First-principles data

- SiO₂(101) surface in the α-cristobalite phase with a silanol number of 4.9 OH/nm² (single silanols), etch step (*O)3ZrF + HF(g) → (*O)2ZrF2···*OH (HF adding across the Zr-O back bond; Zr in place of the reacting Si atom), 1.63 nm² cell: transition-state theory on HSE06-D3(BJ)//r2SCAN+rVV10 (remark: r2SCAN+rVV10 missed its lab check on barriers; a lower path may exist) log10 of the rate of crossing the barrier in s⁻¹ (from the gas at 1 Torr, per free site, 600 °C) 4.6
- Si(100)-(2×1) passivated with one H per dimer atom (two per dimer), etch step (*Si)2(*SiH)SiF + H2O2(g) → (*Si)2SiF(OH) + *SiH(OH) (H2O2 breaking the Si-Si dimer bond), 1.18 nm² cell: transition-state theory on RPBE//r2SCAN+rVV10 (remark: r2SCAN+rVV10 missed its lab check on barriers; a higher saddle may lie on the way; a lower path may exist; a structure isn't fully relaxed; other bonds change too) log10 of the rate of crossing the barrier in s⁻¹ (from the gas at 1 Torr, per free site, 25 °C) -20.3, log10 of the rate of crossing the barrier in s⁻¹ (from the gas at 1 Torr, per free site, 250 °C) -10.8, log10 of the rate of crossing the barrier in s⁻¹ (from the gas at 1 Torr, per free site, 600 °C) -5.5
- otherwise H-terminated Si(001)-(2×1), reaction SiH2Cl2(g) → SiH2Cl* + Cl* (dissociative adsorption) at neighbouring atoms of two dimers in one row (bare Ge and bare Ge), 2.36 nm² cell: transition-state theory on r2SCAN+rVV10 (remark: this method missed its lab check on barriers; a barrierless path may exist) log10 of the rate of crossing the barrier in s⁻¹ (from the gas at 1 Torr, per free site, 400 °C) 2.4, log10 of the rate of crossing the barrier in s⁻¹ (from the gas at 1 Torr, per free site, 600 °C) 2.2, log10 of the rate of crossing the barrier in s⁻¹ (from the gas at 1 Torr, per free site, 800 °C) 2.1, log10 of the rate of crossing the barrier in s⁻¹ (from the gas at 1 Torr, per free site, 1000 °C) 2.1, log10 of the rate constant of crossing the barrier in s⁻¹ (from the adsorbed state, 400 °C) 10.5, log10 of the rate constant of crossing the barrier in s⁻¹ (from the adsorbed state, 600 °C) 10.8